Computed values

Ba2Ga3Si in P-6m2 was studied in DFT (PBEsol), where its lowest optical phonon at the zone centre (negative if imaginary) equals -39.74 cm⁻¹.

Within PET-MAD-S 1.6 (machine-learned potential), In3BiTe4 in I4/mmm is found to have a lowest optical phonon at the zone centre (negative if imaginary) of 32.84 cm⁻¹.

Pt2Au3Ag2 in C2/m was studied in EAM (force field), where its lowest optical phonon at the zone centre (negative if imaginary) equals 49.43 cm⁻¹.

Within DFT (PBEsol), Hf3CoGe2 in Pnma is found to have a lowest optical phonon at the zone centre (negative if imaginary) of 47.81 cm⁻¹.